Calculated properties

Compound  Symmetry  System  Functional  Remark  Transition level above valence band (+3/+2) [eV]  Transition level below conduction band (+3/+2) [eV]  Transition level above valence band (+2/+1) [eV]  Transition level below conduction band (+2/+1) [eV]
ZnInGaO4  R3m  Re on In's site  r2SCAN with HSE06 band edges  spin-orbit coupling matters here, and is left out; less sure for a partly filled d or f shell; the host's gap may be too narrow  1.00  2.03  1.50  1.52